Computed values

| Formula | Space group | Method | Result |
|---|---|---|---|
| HgGaSbTe | R3m | HSE06 + SOC | undoped Seebeck coefficient (300 K) -61 μV/K; undoped Seebeck coefficient (600 K) -65 μV/K; undoped Seebeck coefficient (900 K) -68 μV/K |
| orthorhombic MgMo2O5 | Cmcm | r2SCAN+U and HSE06 | static dielectric constant 12.5 |